Calculated properties

transition-state theory on optB88-vdW//r2SCAN+rVV10 run on bare (110) face of tungsten, reaction Ru(EtCp)2 → Ru(EtCp)* + EtCp* (Ru(EtCp)2 = bis(ethylcyclopentadienyl)ruthenium) at a full inhibitor layer of pyridine (bound by pyridine → C5H4N* + ½ H2; 4.7 per nm²), less one molecule per cell,, 1.48 nm² periodic slab, gas held at 10 Pa (remark: not checked against measurements; a product has no bond to the surface, and might desorb; a spectator ligand has slipped on or left its metal; from a constrained structure, not a true saddle; the inhibitors move aside, over an unknown barrier; the true top may be higher; with estimated vibrations) finished: log10 of the site-normalised net rate (s⁻¹) at 150 °C, parallel reactions not considered = -23.3, log10 of the site-normalised net rate (s⁻¹) at 250 °C, parallel reactions not considered = -19.2, log10 of the site-normalised net rate (s⁻¹) at 350 °C, parallel reactions not considered = -16.3
DFT (r2SCAN) run on baddeleyite (zirconium oxide), Cd at the Zr position, in the q = -2 charge state (remark: such values missed their lab check) finished: initial-state O 1s BE shift vs. pristine bulk (one atom at 2.2 Å from the defect center, lower-valued of 2 distinct environments there) = -0.75 eV, initial-state ΔEB(O 1s) w.r.t. perfect crystal (one atom at r = 2.2 Å from defect center, higher-valued of 2 site types at this r) = -0.67 eV, O 1s EB(defective) − EB(pristine) in the initial-state picture for an atom 2.3 Å from the defect centre = -0.59 eV, mean O 1s BE shift vs. defect-free bulk in the initial-state approximation (3 atoms 2.4 Å from the defect centre, lower-valued of 2 groups at this distance) = -0.72 eV, initial-state ΔEB(O 1s) w.r.t. perfect crystal (one atom at r = 2.4 Å from defect center, higher-valued of 2 site types at this r) = -0.52 eV, O 1s EB(defective) − EB(pristine) in the initial-state picture for an atom 3.6 Å from the defect centre = -0.36 eV